Computed values

At the r2SCAN+U level, Ac₂Cu₂O₅ [Pbam] (temperature: 300) (remark: without scattering by spins) shows a r2SCAN+U Boltzmann-transport lattice thermal conductivity κ_l along the highest-κ direction at 300 K of 4.35 W m-1 K-1, an average κ_L at 300 K without isotope scattering (r2SCAN+U, phonon BTE) of 3.16 W m-1 K-1, a r2SCAN+U phonon thermal conductivity in the a direction at 300 K from Boltzmann transport theory of 2.53 W m-1 K-1, a b-axis lattice thermal conductivity κ_l at T = 300 K from Boltzmann transport theory at the r²SCAN+U level of 2.57 W m-1 K-1 and a c-axis lattice thermal conductivity at 300 K from the Boltzmann transport equation with r2SCAN+U of 4.35 W m-1 K-1.

At the r2SCAN, for the best-conducting or the mean polarisation level, RbB₄N₄ [P6̄m2] shows an interband onset energy (interband ε₂ = 1, best-conducting or average polarisation) of 5.29 eV and an E_pl of the lowest plasmon mode (best-conducting or average polarization) of 1.73 eV.

At the r2SCAN+rVV10 level, the (0001) facet of Tl₃HfS₂ [R3m] shows a surface energy of 0.26 J m⁻².

At the r2SCAN+D4 level, Ce2CH2 [P-3m1] shows an atomic volume of 15.3 Å3/atom.

According to HSE06, Cd₃Te₂S [P31m] (carriers: both) has a HSE06 minimum direct VB1–VB2 splitting near the VBM of 0.28 eV and a HSE06 max(⟨m_e*⟩, ⟨m_h*⟩) of 0.36 m_0.

According to r²SCAN, FeCo₃Ni₂ [Cmmm] has a crystallographic density D_x of 8.91 g/cm³, an energy above the lowest-energy combination of other phases of 60 meV atom⁻¹, a cohesive energy per atom of 4.72 eV per atom and a N(E_F) of 0.88 per eV per atom.

At the r2SCAN+U+rVV10 level, NbMoO₂F₆ [C2] shows a ΔH_f of -2.83 eV per atom.

According to BSE on r2SCAN, CuNOF6 [C2] has a linear dichroism in O K-edge XAS of 14.50 Mb and an E_CBM − E_peak for the first O K-edge XANES peak (BSE) of 6.5 eV.

When TiO2 (anatase, I41/amd) is measured, the ionisation energy is 7.3 eV (valence band maximum relative to vacuum). According to r²SCAN, the (10-10) surface of TiO2 [P321] has an IP of 7.81 eV.

At the HSE06 level, corundum-type cobalt sesquioxide shows a ΔH_f of -1.27 eV per atom.

According to HSE06 with spin-orbit coupling where it matters, at 300 K, chalcopyrite BeGeAs₂ has a m*_DOS,e (HSE06) of 0.55 m_0.

According to r2SCAN, for the best-conducting or the mean polarisation, Sr₃La₂O₅ [I4/mmm] has an interband onset energy (interband ε₂ = 1, best-conducting or average polarisation) of 0.69 eV.

According to r²SCAN, the (041) facet of HfCoAl₂ [Cmcm] (no spin) has a surface energy of 2.15 J m⁻².

According to r²SCAN, Zr₂GaN [P6₃/mmc] has a shear modulus G of 99 GPa and a Young's modulus of 244 GPa.

According to r2SCAN, quasi-harmonic to first order, Cs₂NaIrF₆ [Fm3̄m] has a r²SCAN orientation-averaged coefficient of linear thermal expansion at 300 K of 27.8 10⁻⁶/K, an average Grüneisen parameter at 300 K (r2SCAN) of 1.59 and a (∂P/∂T)_V at 300 K (r2SCAN) of 3.47 MPa/K.

According to r²SCAN, PdAu3H [P3m1] has an atomic volume of 14.5 Å3/atom.

At the LDA, of the electrons alone, at long wavelengths level, NaLaScTaO6 [Pc] shows an index of refraction of 2.221 and an optical birefringence of 0.015.

According to r2SCAN's bands fitted to HSE06's (with spin-orbit coupling), NaSn₃P₃ [Pmc2₁] (temperature: 300, bands: hse06, carriers: holes, doping: 19) has a band-gap energy of the bands employed, from HSE06 with spin-orbit coupling (SOC) of 1.67 eV.

At the r2SCAN+U level, NbMoO4 [P212121] shows a crystallographic density D_x of 5.58 g/cm³ and an energy above the lowest-energy combination of other phases of 72 meV atom⁻¹.

According to HSE06, Li3Sc4Ni4Zn3Sb7 [R3] has a net magnetic moment μ of 0.00 μB/atom.

At the HSE06 level, Ba₂MgIrO₆ [Fm3̄m] (temperature: 300) (remark: without scattering by spins) shows a lattice thermal conductivity along the most conductive direction at 300 K from the Boltzmann transport equation with HSE06 of 7.58 W m-1 K-1, an isotopically pure mean κ_L at 300 K (HSE06, BTE) of 7.65 W m-1 K-1, an a-axis lattice thermal conductivity at 300 K (BTE, HSE06) of 7.58 W m-1 K-1, a lattice thermal conductivity along the b axis at 300 K from the Boltzmann transport equation with HSE06 of 7.58 W m-1 K-1 and a lattice thermal cond. κ_latt ∥ c (T = 300 K, HSE06, Boltzmann eq.) of 7.58 W m-1 K-1.

At the r2SCAN+rVV10 level, the (011) surface of BaCu2O4 [Fmmm] shows a surface energy of 0.51 J m⁻².

At the r2SCAN+U level, CsTlNi2Cr3O12 [P213] (remark: the magnetic order is undecided) shows a largest atom-resolved magnetic moment of 1.70 μB, a J_s of 0.00 T and an E(lowest non-FM order) − E(FM) of -1 meV per magnetic atom.

According to r²SCAN, HfTiSn₂O₆ [R3m] has a net magnetic moment μ of 0.00 μB/atom.